Task: estimate the DFT-r2SCAN result for Sr5Pd4 (C2/m).
Answer: resistivity times mean free path along worst axis 53.5 ×10⁻¹⁶ Ω m² and spin polarisation of current -16 %

Q: What does DFT-r2SCAN give for Sc4Ru2CuIn (R-3m)?
A: The resistivity times mean free path along worst axis is 14.9 ×10⁻¹⁶ Ω m².